Simulation summary

A surface O atom (bonded to H and Hf, and to Si of the adsorbate; 0.1 Å above the adsorbate-free surface's top heavy atom) beside intact adsorbed SiF4 on hydroxylated (-111) face of monoclinic-phase HfO2 bearing 2.3 terminal and 2.3 bridging OH groups per square nanometer (θ = 0.76 nm⁻²) was studied in PBEsol ΔSCF on r2SCAN+rVV10 geometries (remark: its lab check passed, but had no case like this), where its O 1s core-electron binding energy (CEBE) from the adsorbate-free substrate's vacuum level on a scale anchored to one measured line equals 537.77 eV and its oxygen 1s core-electron binding energy shift (ΔCEBE) from the same level in the substrate equals 2.42 eV.